Calculated properties

Within r²SCAN+rVV10, BiGaCl4 [#15] is found to have an energy of formation of -1.02 eV/atom.

Within r2SCAN, Ra3(AsO4)2 [#166] is found to have an electron mass (in the ab plane) of 0.37 m_e and an electron mass (along c) of 0.32 m_e.

Within r2SCAN, TiNbAlC [#164] is found to have a mean interband ε2 from 800 to 2500 nm of 33.

Within r2SCAN, Gd3ZrO [Pm-3m] is found to have an interband ε2 (3 eV) of 10 and an interband ε2 (5 eV) of 3.9.

BaPdScSe3 [#11] was studied in r²SCAN+rVV10, where its band centre from the Fermi level (filled shells, Se 4p) equals -2.81 eV.

NbFe6Al5 [Immm] was studied in r2SCAN, where its largest spin moment within a sphere equals 2.10 μB and its best other order less best altermagnet equals -117 meV per magnetic atom.

ScMgCu4Al2 [#123] was studied in r2SCAN, where its states at the Fermi level per eV per atom of its element (Sc 3d) equals 0.75, its states at the Fermi level per eV per atom of its element (Cu 3d) equals 0.079 and its states at the Fermi level per eV per atom of its element (Al 3p) equals 0.35.

Ba2InAl4Ge3 [#115] was studied in r2SCAN, where its plasma frequency equals 4.76 eV, its rms Fermi velocity equals 7.79 ×10⁵ m/s, its resistivity times mean free path equals 18.8 ×10⁻¹⁶ Ω m², its lowest plasma frequency equals 1.26 eV, its highest plasma frequency equals 5.76 eV and its resistivity times mean free path along best axis equals 13.1 ×10⁻¹⁶ Ω m².